Calculated properties

Within optB86b-vdW, the (010) orthorhombic MoW₂Ta surface [Imm2] (9.0 Å thick) is found to have a vacuum work function of 4.9 eV.
A thin (010)-oriented layer of GdSi (ca. 8 Å thick, outermost gadolinium exchanged for lanthanum) was studied in r2SCAN, where its vacuum work function equals 2.4 eV.
The (010) surface of BaAs3 [P21/c] (11.7 Å film) was studied in PBEsol, where its vacuum work function equals 3.9 eV.
Within HSE06, a thin (010)-oriented layer of NiFe₅ (parent-cubic {110} orientation, thickness of about 15 Å, with replacement of the outermost iron by manganese) (remark: doubtful: the result may owe much to the strain of another method's geometry) is found to have a vacuum work function of 3.8 eV.
the (112̄0) rhombohedral CoRuTa₂Si₂ surface [R3̄m] (3.9 Å thick) was studied in PBEsol, where its vacuum work function equals 4.1 eV.
Within HSE06, the (110) tetragonal PdRh₃ surface [P4/mmm] (3.8 Å thick) is found to have a vacuum work function of 5.0 eV.
The (001) surface of Pd4Ag [Immm] (13.8 Å film) was studied in N12, where its vacuum work function equals 4.7 eV.
the (001) tetragonal SnGaMn surface [I4/mmm] (12.2 Å thick) was studied in LDA, where its vacuum work function equals 4.8 eV.
Within HISS, the (110) tetragonal RhCr surface [P4/mmm] (7.4 Å thick) is found to have a vacuum work function of 4.3 eV.
the (110) orthorhombic GaAuZr surface [Pnma] (3.4 Å thick) was studied in PBEsol, where its vacuum work function equals 4.2 eV.
Within BEEF-vdW, the (110) surface of Co5GeSi4 [P4/m] (13.6 Å film) is found to have a vacuum work function of 4.8 eV.
the (110) orthorhombic InSc₂Mg surface [Pmmm] (5.2 Å thick) was studied in SG4, where its vacuum work function equals 3.7 eV.
The (010) surface of Pd3Au2Al [Cmmm] (18.6 Å film) was studied in PBEsol, where its vacuum work function equals 5.0 eV.
Within SOGGA, the (110) surface of Heusler NbCo2Al [Fm-3m] (6.3 Å film) is found to have a vacuum work function of 4.4 eV.
Within HSE06, the (101) tetragonal Cu₂La₂Mg surface [P4/mbm] (5.2 Å thick) is found to have a vacuum work function of 2.6 eV.
the (100) tetragonal Cu₂MoTi₅ surface [I4/mmm] (6.7 Å thick) was studied in r2SCAN, where its vacuum work function equals 4.2 eV.
A 2D sheet of monoclinic NbZr₂Te₆ [C2/m] (2 ML) was studied in LDA, where its vacuum work function equals 5.0 eV.
Within r2SCAN, the (001) surface of Sc5GeS4 [I4/m] (10.4 Å film) is found to have a vacuum work function of 3.1 eV.
the (001) tetragonal Cu₈Co surface [I4/mmm] (7.1 Å thick) was studied in r²SCAN+rVV10, where its vacuum work function equals 4.7 eV.
Within PBEsol, the (110) XA-type AlFeMn₂ surface (4.0 Å thick) (remark: doubtful) is found to have a vacuum work function of 4.7 eV.
The (100) surface of BaCa2Au2 [I4/mmm] (4.8 Å film) was studied in PBEsol, where its vacuum work function equals 2.4 eV.
Within r2SCAN, the (101̄0) trigonal VMoC₂ surface [P3̄m1] (12.4 Å thick) is found to have a vacuum work function of 4.6 eV.
Within SCAN+rVV10, the (112̄0) rhombohedral VMgN₂ surface [R3̄m] (7.2 Å thick) is found to have a vacuum work function of 3.8 eV.
the (100) tetragonal In₃Ag₂ surface [P4/mbm] (7.5 Å thick) was studied in PBEsol, where its vacuum work function equals 4.3 eV.